Computed values

At the DFT-LDA level, a neutral In monovacancy (V_In) in AlInN2 (P3m1, trigonal) (36-atom supercell, referenced to the pure elements) (remark: doubtful: it includes the strain energy of another functional's geometry) shows a ΔE_f of 6.45 eV.

At the SevenNet-0+D3(BJ) (machine-learned potential) level, a neutral Mo monovacancy (V_Mo) in 2H-molybdenum disulfide (+1.5% biaxial (0001) strain, 24-atom supercell, S-rich conditions) shows a ΔE_f of 2.73 eV.

According to DFT (PBE), neutral interstitial O (O_i) in Zr3HfO8 (I-42m, tetragonal) (24-atom supercell, referenced to the pure elements) (remark: doubtful: it includes the strain energy of another functional's geometry) has a ΔE_f of 2.42 eV.

At the DFT (PBE) level, a neutral Cu monovacancy (V_Cu) in CuAuNa6O4 (Cmmm, orthorhombic) (48-atom supercell, referenced to the pure elements) shows a ΔE_f of 2.53 eV.

According to SCAN, a neutral Mo monovacancy (V_Mo) in Al10MoNb (R-3, rhombohedral) (48-atom supercell, referenced to the pure elements) (remark: doubtful: it includes the strain energy of another functional's geometry) has a ΔE_f of 3.10 eV.

At the DFT (PBE) level, neutral H at an interstitial site (H_i) in Ni2B (dinickel boride) (I4/mcm, tetragonal) (24-site supercell, μ_B at the B-rich limit) shows a ΔE_f of 0.44 eV.

At the PET-OMat-S (machine-learned potential) level, a neutral Hf monovacancy (V_Hf) in TiHfSr2O6 (I4/m, tetragonal) (40-atom supercell, referenced to the pure elements) shows a ΔE_f of 15.60 eV.

At the DFT (PBEsol) level, a neutral W monovacancy (V_W) in cubic Laves phase W2Hf (24-site supercell, μ_Hf at the Hf-rich limit) shows a ΔE_f of 3.88 eV.

According to optB88-vdW, a neutral Se antisite on the Pb site (Se_Pb) in CdPbSSe (R3m, rhombohedral) (28-atom supercell, referenced to the pure elements) (remark: doubtful: it includes the strain energy of another functional's geometry) has a ΔE_f of 1.71 eV.

At the r2SCAN meta-GGA level, a neutral N monovacancy (V_N) (site 1 of 4) in SnMg2SiN4 (Pc, monoclinic) (32-atom supercell, referenced to the pure elements) shows a ΔE_f of 5.13 eV.

At the PET-OMAD-S (machine-learned potential) level, a neutral Ti monovacancy (V_Ti) (site 2 of 4) in Ti2SiGe (P2_1/m, monoclinic) (32-atom supercell, referenced to the pure elements) shows a ΔE_f of 3.04 eV.

According to PET-OMAD-S+D3(BJ) (machine-learned potential), a neutral Sb monovacancy (V_Sb) (site 3 of 4) in Sb4SSe3Te2 (P1, triclinic) (30-atom supercell, referenced to the pure elements) has a ΔE_f of 1.42 eV.

According to r2SCAN+rVV10, a neutral S monovacancy (V_S) (site 3 of 5) in Mo3WS5Se3 (Pm, monoclinic) (24-atom supercell, referenced to the pure elements) (remark: doubtful: it includes the strain energy of another functional's geometry) has a ΔE_f of 3.34 eV.

According to DFT-LDA, a neutral Te-on-Bi antisite (site 1 of 2) in GeBi4Te7 (P-3m1) (36-atom cell, from the pure elements) has a ΔE_f of 1.14 eV.

At the DFT (PBEsol) level, a neutral Se monovacancy (V_Se) (site 1 of 2) in Pb4Se3Te (R-3m, rhombohedral) (32-atom supercell, referenced to the pure elements) shows a ΔE_f of 2.24 eV.

At the MACE-MPA-0 (machine-learned potential) level, a neutral Li interstitial in BaSrHf2O6 (Cmmm) (30-atom cell, from the pure elements) shows a ΔE_f of 1.62 eV.